{"compound": "F-43m AlAs (110) on top of Cmc21 Ag2GeS3 (100)", "method": "r²SCAN+rVV10", "ideal work of separation (W_sep) [J/m²]": 0.54, "smallest cross-interface atomic separation [Å]": 2.29, "interfacial dipole energy [eV]": 0.12}
{"compound": "Pnma YF3 (010) on top of P42/mnm IrO2 (100)", "method": "r²SCAN+rVV10", "remark": "an idealized interface; this method failed its lab check", "inverse areal capacitance of the interface with ions held fixed [m²/F]": 1.6, "EOT adder in the frozen-ion approximation [Å]": 0.6}
{"compound": "I4/mmm Pt2Si(112) on F-43m BAs(110)", "method": "r²SCAN+rVV10", "remark": "this method failed a lab check: work of separation", "ideal work of separation (W_sep) [J/m²]": 1.92}
{"compound": "Pnma YScO3 (100) on top of Fm-3m NiSi2 (110)", "method": "r²SCAN+rVV10", "remark": "this method missed its lab check", "bulk static dielectric constant of the film material along the film normal": 20.6, "surface-normal component of the film material's bulk electronic dielectric tensor": 4.44}
{"compound": "C2/m SrBi2O4 (100)/Fm-3m MgS (100) heterojunction", "method": "r²SCAN+rVV10 with HSE06 band edges", "valence band discontinuity ΔEv (positive if higher in SrBi2O4) [eV]": -0.62, "conduction band discontinuity ΔEc (positive if higher in SrBi2O4) [eV]": -0.93}
{"compound": "Pmc21 AlInN2(010) [wurtzite (10-10)] on I-42m Ag2ZnSnS4(001)", "method": "r²SCAN+rVV10", "ideal work of separation (W_sep) [J/m²]": 1.05, "smallest cross-interface atomic separation [Å]": 2.15, "interfacial dipole energy [eV]": -0.03}
{"compound": "Ag3Co on amorphous HfO2", "method": "r²SCAN with HSE06 band edges", "remark": "a learned potential made the glass; doubtful", "p-type Schottky barrier height [eV]": 3.776}
{"compound": "C2/c Ta2O5 (100) on top of 1L-MoS2", "method": "r²SCAN+rVV10", "remark": "this method missed its lab check", "bulk static dielectric constant of the film material along the film normal": 28.0, "surface-normal component of the film material's bulk electronic dielectric tensor": 5.12}
{"compound": "In2Se3-oct/PdS2 vdW heterojunction", "method": "r²SCAN+rVV10 with HSE06 band edges", "remark": "this method failed a lab check: barrier for holes", "valence band discontinuity ΔEv (positive if higher in PdS2) [eV]": 0.618}
{"compound": "P3121 GeO2 (10-10) on top of P-6m2 WC (11-20)", "method": "r²SCAN+rVV10", "remark": "this method missed its lab check", "film electronic permittivity (out-of-plane)": 3.00}
{"compound": "P4mm BaTiO3 (100) on top of Fm-3m CaS (100)", "method": "r²SCAN+rVV10", "ideal work of separation (W_sep) [J/m²]": 1.78, "smallest cross-interface atomic separation [Å]": 2.43, "interfacial dipole energy [eV]": 0.35}
{"compound": "film of a-Zn0.8Zr0.2O1.2 on GaN", "method": "r²SCAN with hybrid band edges", "remark": "a learned potential made the glass", "hole tunneling barrier [eV]": 0.669}